Computed values

According to rVV10, GeNb3C3Sn in Pmm2 (+0.5% biaxial strain in the (001) plane) has a mean density of states in a window of roughly ±0.2 eV centred on E$_{F}$ of 0.501 states/eV per atom, a ΔE vs. the undeformed cell of 0.294 meV per atom and an average in-plane stress (tensile positive) of 0.608 GPa.

According to r²SCAN-L, trigonal TaNbTi$_{2}$C$_{2}$ in P3m1 (lattice parameters set to TaNbMo$_{2}$C$_{2}$ values) has a mean density of states in a window of roughly ±0.2 eV centred on E$_{F}$ of 0.934 states/eV per atom.